crystal & symmetry & case & method & remark & result \\
\hline
vapor-phase conversion of WOF$_4$ and BH$_3$ into WH(O)F$_3$ and BH$_2$F by exchange of ligands & - & - & ωB97M-V//ωB97X-D3(BJ) & - & κ$_{Eckart}$ (highest TS, 100 °C) 1; κ$_{Eckart}$ (highest TS, 200 °C) 1; κ$_{Eckart}$ (highest TS, 300 °C) 1; κ$_{Eckart}$ (highest TS, 400 °C) 1 \\
β-Si$_3$N$_4$(0001) with surface group densities of 6.0 nm⁻² (OH) and 6.0 nm⁻² (NH) & - & reaction O-H* + RuCp2 → O-Ru(C5H5)* + CpH (RuCp2 = bis(cyclopentadienyl)ruthenium), 1.50 nm² cell & HSE06-D3(BJ)//r2SCAN+rVV10 & not checked against measurements; the slab has a lower form & energy of the adsorbed products relative to the separated reactants 0.68 eV; reaction energy between isolated reactants and isolated products 2.15 eV; ΔE$_{des}$ (gaseous product) 1.47 eV \\
amorphous ternary oxide containing gallium and zinc in a mole ratio of 1 to 5 & - & Zn atom (bonded to 4 O; 3.00 Å from the defect) at interstitial H (charge -1; as H on metal; nearest metals Zn at 1.6 Å, Zn at 2.7 Å, Zn at 2.8 Å, Zn at 3.0 Å and Zn at 3.2 Å) & DFT (r2SCAN) & not checked against measurements; a learned potential made the glass; usually not the lowest form at this charge; includes a lasting rearrangement of the glass; without the cell's charged background, about 0.2 eV higher per unit of positive charge; with the core hole its sign may differ & initial-state Zn 1s binding energy relative to the average for zinc in the defect-free film 0.14 eV; initial-state Zn 1s core-level binding energy shift relative to the same atom in the defect-free structure -0.07 eV \\
α-quartz SiO$_2$ & P3$_2$21, trigonal & Ge hopping between interstitial positions, path: the lowest for long-range travel along one line, charge +2 & DFT-PBEsol & not checked against measurements & minimum eigenvalue of ΔP$_{ij}$ = P$_{ij}$(saddle) − ⟨P$_{ij}$(ground state)⟩, averaged over orientations, P being the elastic dipole tensor (positive for expansion) -3.0 eV; intermediate principal component of the activation elastic dipole, saddle point minus orientation-averaged ground state (positive if it expands the crystal) -0.2 eV; largest principal value of the saddle-point elastic dipole tensor relative to the orientationally averaged ground-state dipole tensor (positive for lattice expansion) 3.0 eV \\
gaseous P(SiH3)2⁺ & - & rearranged, cation of: bis(silyl)phosphorus & ωB97M-V//ωB97X-D3(BJ) & - & spin multiplicity of the ground state 1 \\
the gas-phase reaction MoO2Cl2(PMe3) → MoO2Cl2 + PMe3 & - & - & a collision-limit estimate on r2SCAN-D4//PBE0-D3(BJ) & not checked against measurements & common logarithm of an upper bound on the high-pressure-limit rate constant in s⁻¹ at 200 °C 7.8; common logarithm of an upper bound on the high-pressure-limit rate constant in s⁻¹ at 300 °C 9.6; common logarithm of an upper bound on the high-pressure-limit rate constant in s⁻¹ at 400 °C 10.9 \\
wurtzite Al$_{0.75}$Sc$_{0.25}$N containing 8.33 at.% lanthanum relative to total cations & - & stress-free, one quasi-random Al32Sc12La4N48 cell & r2SCAN+rVV10 & - & effective coordination number of Al 4.0; mean interatomic distance from Al to its bonded neighbors 1.913 Å; effective coordination number of La 4.0; mean interatomic distance from La to its bonded neighbors 2.324 Å; effective coordination number of Sc 4.0; mean interatomic distance from Sc to its bonded neighbors 2.093 Å \\
2H-WS2 & P63/mmc & Ti on W's site & DD-RSH-CAM & this method missed its lab check & most positive thermodynamically stable charge state 0.00 e; minimum stable charge q$_{min}$ -2 e \\
ion-pair production in the gas phase (e + SbOF$_3$ → SbOF$_2$⁺ + F⁻ + e) & - & - & CCSD(T)//ωB97X-D3(BJ) & not checked against measurements; a ground state's spin is unsure & thermochemical threshold at 0 K 11.79 eV \\
monoclinic (P21/c) Hf0.5Zr0.5O2 with Y on 12.5% of the cation sites and W on 6.25% of the cation sites & - & stress-free, one quasi-random Hf13Zr13Y4W2O64 cell & r2SCAN+rVV10 & - & theoretical density 7.784 g/cm^3; effective polar-mode frequency 334 cm-1 \\
SiO$_2$ on (110) silicon & - & Si atom (bonded to 1 H at 1.48 Å and 3 Si at 2.31 to 2.35 Å; 0.9 Å into the Si from the interface) in a stack & HSE06 ΔSCF & atoms' shifts narrowly missed their lab check; one small model of the interface; the frozen core made Si's shifts 12% too large in test molecules & core-level shift (CLS) of Si 2p from its mean binding energy at interior sites of the silicon layer -0.25 eV \\
12.5 cat.% La + 6.25 cat.% Ce co-doped tetragonal ZrO$_2$ (P42/nmc) with compensating O vacancies on 3.12% of O sites & - & stress-free, one quasi-random Zr26La4Ce2O62 cell & DFT (r2SCAN) & the same calculation in r2SCAN+rVV10 missed its lab check; the tetragonal cell is distorted, and is tetragonal only on average & mean static dielectric constant at fixed strain 39.7; smallest principal value of ε$_r$^S (static) 28.4; middle eigenvalue of the static dielectric tensor at fixed strain 33.5; largest eigenvalue of the static dielectric tensor at fixed strain 57.2 \\